| formula | symmetry | method | result |
|---|---|---|---|
| cubic SiAs4Se8 | F-43m, no. 216 | G0W0 with spin-orbit coupling | theoretical bandgap energy 1.06 eV |
| (21-30) hexagonal Ta2Co3Si surface | P63/mmc, no. 194 | r2SCAN meta-GGA | surface energy per unit area 2.97 J m-2 |
| CuZn2AlS4 | I-42m | r2SCAN meta-GGA | E_f -0.98 eV/atom |
| (100) orthorhombic Cu8AlSi2 surface | Immm, no. 71 | r2SCAN meta-GGA | E_vac − E_F 4.75 eV |